GGA-PBEsol predicts that the (31-1) facet of vanadium chromium carbide (V₂Cr₂C₃) (No. 12) (nonmagnetic calculation) has a surface energy γ of 2.1 J/m2. r²SCAN predicts that the (001) surface of LiBeP (P4/nmm) has a surface energy γ of 0.4 J/m2. r²SCAN predicts that a Ba6 H1 O1 Rb2 Sb5(001) slab (No. 140) has a surface energy γ of 0.4 J/m2. r²SCAN gives the (011) facet of rhodium silicide (Rh₃Si₄) (No. 62) a surface energy γ of 1.5 J/m2.